hydroxylated m-HfO2(001) at a bridging OH coverage of 7.6 nm⁻², surface Hf atom (bonded to 6 O, and to Cl of the adsorbate; 1.1 Å below the adsorbate-free surface's top heavy atom) beside intact adsorbed AlCl3, adsorption density 0.95 nm⁻² by r²SCAN ΔSCF on r²SCAN+rVV10 geometries (remark: its lab check passed, but had no case like this; its calibration, in a metal, may not carry over; at best metastable, as a reacted form is lower; less sure for a transition metal in a compound) => binding energy E_b of the hafnium 4f7/2 level with respect to the vacuum level of the surface without adsorbates (calibrated to one measured line) 21.82 eV